DFT results

compound & symmetry & case & theory & remark & ionization potential (IP) [eV] & measured \\
\hline
In$_{4}$S$_{5}$Br & - & isolated sheet, closely spaced dopants & TM & doubtful & 5.1 & - \\
orthorhombic CdZn$_{2}$Te$_{3}$(100) slab & #36 & film thickness 13.1 Å & PBEsol & - & 5.3 & - \\
orthorhombic Sr$_{2}$MgSb$_{2}$(100) slab & #36 & film thickness 4.7 Å & HISS & - & 4.1 & - \\
GeSi5 & R32 & (0001) surface, 12.7 Å film, hydrogen-capped & PBEsol & - & 4.4 & - \\
tetragonal Sr$_{5}$Se$_{4}$Te(100) slab & #87 & film thickness 14.9 Å & PBEsol & - & 4.4 & - \\
tetragonal Cs$_{2}$CuAuCl$_{2}$Br$_{4}$(100) slab & #139 & film thickness 11.2 Å & PBEsol & - & 5.8 & - \\
SrSiAs2 & - & (110) film, about 10 Å thick (on the ordered crystal's own axes) & r2SCAN & - & 4.4 & - \\
Rb2PdN2O4Cl2 & Cmce & (001) surface, 11.6 Å film & r2SCAN & - & 6.2 & - \\
monoclinic Ba$_{3}$WO$_{6}$(010) slab & #12 & film thickness 6.1 Å & PBEsol & - & 4.4 & - \\
orthorhombic BiSeI(010) slab & #62 & film thickness 8.5 Å & r2SCAN & - & 6.1 & BiSeI (Pnma): ionisation energy 6.3 eV (approximate; BiOI contamination observed on sample surface) \\
orthorhombic Pb$_{2}$SnS$_{3}$(010) slab & #59 & film thickness 12.4 Å & HISS & - & 4.8 & - \\
tetragonal In$_{2}$Ga$_{3}$P$_{5}$(100) slab & #119 & film thickness 7.9 Å & PBEsol & - & 5.2 & - \\
monoclinic Nb$_{2}$Sn$_{3}$S$_{6}$Se$_{4}$ & #8 & isolated sheet, 2L & HISS & doubtful & 5.9 & - \\
tetragonal Cs$_{2}$PbF$_{2}$Cl$_{2}$(100) slab & #139 & film thickness 12.2 Å & MS-B86bl & - & 4.8 & - \\
monoclinic Pt$_{5}$Se$_{7}$Te$_{3}$ & #8 & isolated sheet, 2L & mBEEF & doubtful & 5.4 & - \\
trigonal GaAlSeS & #156 & isolated sheet, 1-layer-thick film & LDA & doubtful & 5.5 & - \\
CdO & - & (10-10)-cut slab, ca. 13 Å thick & TASK & - & 5.4 & - \\
orthorhombic BaMg$_{2}$O$_{3}$(100) slab & #71 & film thickness 7.1 Å & HSE06 & - & 5.4 & - \\
monoclinic MgCd$_{5}$Te$_{6}$(010) slab & #8 & film thickness 13.7 Å & PBEsol & - & 5.4 & - \\
BaAl$_{2}$S$_{4}$ & - & (100)-cut slab, thickness: approx. 8 Å, indexing: ordered cell & r2SCAN & - & 6.6 & - \\
rhombohedral BaCeO$_{3}$(11-20) slab & - & film thickness 6.2 Å & HSE06 & - & 5.9 & - \\
monoclinic ZrPt$_{2}$Se$_{5}$Te & #8 & isolated sheet, 3L & LDA & doubtful & 5.1 & - \\
monoclinic RbCaBrI$_{2}$(010) slab & #11 & film thickness 9.2 Å & PBEsol+D3(BJ) & - & 5.7 & - \\
trigonal MgYCuP$_{2}$(11-20) slab & #156 & film thickness 16.0 Å & PBEsol & - & 3.8 & - \\